Calculated properties

Sb<sub>3</sub>SeY<sub>4</sub> (Cmmm) / r²SCAN+rVV10 / absorptive part ε<sub>2</sub> of the interband dielectric function averaged from 800 to 2500 nm 2.6
V2RhPd6 (C2/m) / r2SCAN meta-GGA / second-order elastic constant C<sub>44</sub> 112 GPa / second-order elastic constant C<sub>55</sub> 103 GPa / second-order elastic constant C<sub>66</sub> 116 GPa / second-order elastic constant C<sub>15</sub> -6.4 GPa / second-order elastic constant C<sub>25</sub> 9.2 GPa / second-order elastic constant C<sub>35</sub> 0.6 GPa